We ran DFT (r2SCAN) on MoWSi2Ge2 (space group Cmmm) and found that its mean atomic volume is 14 Å^3/atom. We ran DFT-PBEsol on Cd2Mg2Cs4Sb3As (space group Fmm2) and found that its mean atomic volume is 34 Å^3/atom. We ran SevenNet-l3i5 (machine-learned potential) on ordered Zr0.5Ti0.5Pd3 (space group P63/mmc) and found that its mean atomic volume is 16 Å^3/atom. When SnInMg2Sr (space group I4mm) is calculated with DFT (r2SCAN), the mean atomic volume is 28 Å^3/atom.